Simulation summary

rhombohedral Sb2Te3 (space group R-3m) was studied in PBE+D3(BJ), where its energy of formation equals -0.12 eV per atom. In experiments on it, the formation enthalpy is -56.5 kJ/mol (rhombohedral, 298 K).